formula & case & functional & remark & result \\
\hline
one added water molecule (whole or as two hydroxyls) in amorphous In-Zn oxide (In:Zn = 1:1) & at a site beside a void where it rests at charge 0 as two hydroxyls, with O bonded to Zn at 1.98 Å, Zn at 2.08 Å, In at 2.32 Å, and O bonded to Zn at 2.03 Å, Zn at 2.03 Å, In at 2.24 Å, Fermi level at the conduction band minimum, against water vapour & DD-PBE0 & a learned potential made the glass; not checked against measurements, and a related check on crystals missed; without dispersion; one site in one model; includes a lasting rearrangement of the glass & formation energy of the defect in the 0 charge state -1.51 eV \\
MoH2(cyclo[CCHCHCHCH])Cp adsorbed on Mo(111) & - & r²SCAN+rVV10//rev-vdW-DF2 & the same calculation in rev-vdW-DF2 missed its lab check & formation energy w.r.t. Mo(s) + CH$_{4}$(g) + H$_{2}$(g) 7.69 eV \\
extra Si atom at an interstitial site near the SiO$_{2}$/Si$_{3}$N$_{4}$ interface & 6.6 Å into the amorphous Si3N4 from interface 2, bonded to 4 N at charge +4, bonded to 1 H + 2 N + 1 Si at charge -2, Fermi level at the VBM of amorphous Si3N4, against Si & r2SCAN meta-GGA & one site in one model; the defect moves or rebonds away from this site; not checked against measurements & formation energy, charge state 0 0.14 eV \\
adsorbed cyclo[C(C(C)(CH$_{3}$))CHCHC(CH$_{2}$)CHCH] on the Ru(0001) surface & - & rev-vdW-DF2 & this method missed its lab check & formation energy relative to CH$_{4}$(g) and H$_{2}$(g) 7.07 eV \\
CHCHCHCHC adspecies on the Al termination of CuAl$_{2}$(001) (theta phase) & - & r²SCAN+rVV10//rev-vdW-DF2 & the same calculation in rev-vdW-DF2 missed its lab check & formation energy relative to CH$_{4}$(g) and H$_{2}$(g) 6.42 eV \\
oxygen vacancy (V_O) close to the interface between amorphous HfO$_{2}$ and amorphous Al$_{2}$O$_{3}$ & d = 1.7 Å from interface 2 into a-HfO$_{2}$, first shell 1 Al / 2 Hf, E$_{F}$ = E$_{V}$ (a-HfO$_{2}$), μ ref. O$_{2}$ molecule & HSE06 hybrid DFT & one site in one model; not checked against measurements & formation energy, charge state 0 6.56 eV \\
F_O defect in a-In-Ga-Zn-O with a cation ratio of In:Ga:Zn = 2:1:2 & averaged over sites, Fermi level at E$_{C}$, chemical potentials from ½F$_{2}$ and ½O$_{2}$ & r2SCAN meta-GGA & a learned potential made the glass; not checked against measurements; some sites trap no further electrons; some of its traps are shallow in r2SCAN, and may ionise in a larger cell & formation energy of the defect in the -1 charge state 1.00 eV \\
Ti(N(CH3)2)2(HCl)N adsorbed on N/Ti-terminated TiN(100) & - & RPBE//rev-vdW-DF2 & the same calculation in rev-vdW-DF2 missed its lab check; some starts fell apart, so it may be short-lived & E$_{f}$ [Ti(s)/CH$_{4}$(g)/NH$_{3}$(g)/HCl(g)/H$_{2}$(g) references] 6.10 eV \\
cyclo[CH(SiCl2)CHCHCHCH] adsorbed on Ni/Si-terminated NiSi(010) (axes b < a < c) & - & optB88-vdW//rev-vdW-DF2 & the same calculation in rev-vdW-DF2 missed its lab check & ΔE$_{f}$ [HCl(g)/SiH$_{4}$(g)/CH$_{4}$(g)/H$_{2}$(g) reference] 1.51 eV \\
AlH$_{2}$/Al$_{3}$Ti(110) (Al-terminated) & - & r²SCAN+rVV10//rev-vdW-DF2 & the same calculation in rev-vdW-DF2 missed its lab check & E$_{f}$ relative to Al(s) and H$_{2}$(g) -0.40 eV \\
oxygen vacancy (V_O) close to the interface between amorphous SiO$_{2}$ and amorphous InGaZnO$_{4}$ & d = 6.3 Å from interface 2 into a-InGaZnO$_{4}$, first shell 2 In / 2 Zn, E$_{F}$ = E$_{V}$ (a-InGaZnO$_{4}$), μ ref. O$_{2}$ molecule & HISS & one site in one model; not converged with the cell's size; not checked against measurements & formation energy, charge state 0 4.22 eV \\
N_O defect in a-In-Ga-Zn-O with a cation ratio of In:Ga:Zn = 5:1:3 & E$_{F}$ at CBM, vs. ½N$_{2}$ and ½O$_{2}$, original O-site coordination: 1 Zn (2.10 Å) + 3 In (2.10, 2.12, 2.33 Å) & HSE06 hybrid DFT & a learned potential made the glass; not checked against measurements, and a related check on crystals missed; a single hole may be bound too weakly; one site in one model & formation energy of the defect in the 0 charge state 5.05 eV \\